chromium sesquisulfide (C2/m, No. 12) by r²SCAN+rVV10 → mean electron effective mass 0.48 m_e